Calculated properties

compound, symmetry, case, method, result
Sr2ScPd7P3, I-4m2, -, r2SCAN, lattice constant a 4.166 Å; lattice constant c 26.78 Å
Co4Pt3, I4/mmm, -, r2SCAN, lattice constant a 2.673 Å; lattice constant c 25.23 Å; density 15.12 g/cm³; mean distance to the nearest neighbour 2.527 Å; shortest distance between two atoms 2.447 Å
Ta5WAl2C4, P-3m1, -, r2SCAN, lattice constant a 3.080 Å; lattice constant c 19.13 Å
alpha-UH2O4, -, "substitutional plutonium on the uranium site, 1 in every 8 substituted", PBEsol, lattice constant a 4.191 Å; lattice constant b 10.16 Å; lattice constant c 6.798 Å; mean distance from the doped site to its 2 nearest neighbours 1.758 Å; change in volume per atom -0.066 %
InGaAsSb, Cm, -, r2SCAN, lattice constant a 16.11 Å; lattice constant b 4.301 Å; lattice constant c 10.32 Å
L12 FePd3, Pm-3m, "substitutional tungsten on the iron site, 1 in every 8 substituted", r2SCAN, lattice constant a 3.868 Å; mean distance from the doped site to its 12 nearest neighbours 2.725 Å; change in volume per atom 0.592 %
Ti4SiC2S, P-6m2, -, r2SCAN, lattice constant a 3.128 Å; lattice constant c 11.98 Å
Hf4ZnC2Sb, P-6m2, -, r2SCAN, lattice constant a 3.324 Å; lattice constant c 13.98 Å
LaPdAs, Cmcm, -, r2SCAN, lattice constant a 4.406 Å; lattice constant b 7.633 Å; lattice constant c 8.009 Å; density 7.898 g/cm³; mean distance to the nearest neighbour 2.775 Å; mean distance from La to its 12 nearest neighbours 3.237 Å
ScPtZn, P-62m, -, r2SCAN, lattice constant a 7.019 Å; lattice constant c 3.643 Å; density 9.790 g/cm³; mean distance to the nearest neighbour 2.669 Å; mean distance from Sc to its 11 nearest neighbours 2.940 Å
Ca2SnS4, Pbam, -, r2SCAN, lattice constant a 7.079 Å; lattice constant b 11.45 Å; lattice constant c 3.947 Å
chalcopyrite CuGaTe2, I-42d, "Pd substituting for Ga, 1 in 10", r2SCAN, lattice constant a 5.992 Å; lattice constant c 12.11 Å; mean distance from the doped site to its 4 nearest neighbours 2.617 Å; change in volume per atom -0.526 %